Computed values

[DFT (LDA)] Sn3GeTeS3Se4, ultrathin sheet: electron affinity (EA) = 5.69 eV
[DFT-PBE] GeS, ultrathin sheet: electron affinity (EA) = 3.32 eV
[PBE0@PBE] ordered PbS0.8Te0.2 in C2/m, (100) slab, 12.4 Å thick film: electron affinity (EA) = 3.35 eV
[optB86b-vdW] wakefieldite (YVO4), (100) slab, 3.6 Å thick film: electron affinity (EA) = 3.85 eV
[DFT-PBE] CdHgSSe in P3m1, (11-20) surface, 8.6 Å film: electron affinity (EA) = 4.56 eV
[DFT (LDA)] TlInS2-II in R-3m, (11-20) surface, 3.8 Å film: electron affinity (EA) = 4.44 eV
[DFT-PBEsol] monoclinic Cu2SnS3, (010) slab, 17.1 Å thick film: electron affinity (EA) = 4.90 eV
[rev-vdW-DF2] CoCl2 in P-3m1, sheet, 2 layers: electron affinity (EA) = 6.28 eV